Computed values

Formula	Case	Functional	Remark	Activation energy from the adsorbed reactant [eV]
reaction Zn(hfac)* → Zn* + hfac* on Ru(0001)	hfac: hexafluoroacetylacetonate	optB88-vdW//rev-vdW-DF2	the same calculation in rev-vdW-DF2 missed its lab check; the saddle has no imaginary mode on a rigid slab; an earlier saddle may be higher	0.11
carbon-depositing step CHNC* → HCN* + C* on the (111) face of molybdenum	-	r2SCAN+rVV10//rev-vdW-DF2	the same calculation in rev-vdW-DF2 missed its lab check	1.05
surface reaction cyclo[C(CHCH2)CHCHCHCH](ads) → cyclo[C(CHCH)CHCHCHCH](ads) + H(ads) on Rh(111)	-	r2SCAN+rVV10//rev-vdW-DF2	the same calculation in rev-vdW-DF2 missed its lab check; the slab's lower magnetic state isn't used	0.51